{"compound": "triclinic In3GaAl2N6", "space_group": "#1", "system": "neutral vacant indium site (site 3 of 3), calculated in a cell of 24 atoms", "method": "HSE", "calculated maximum bandgap in the neighbourhood of the Fermi energy [eV]": 1.121, "calculated energy separation between the highest filled and lowest empty states [eV]": 1.121, "net spin magnetisation per cell [Bohr magnetons]": 3, "largest single-site spin moment (m_max) [Bohr magnetons]": 0.568}